Calculated properties

At the VASP (PBE+U) level, the Ag(100)/NiO/NiO heterostructure at −0.5% strain shows a work function of 3.51 eV, an ordering energy of 44.9 meV and a work of separation (WoS) of 0.427 J m-2.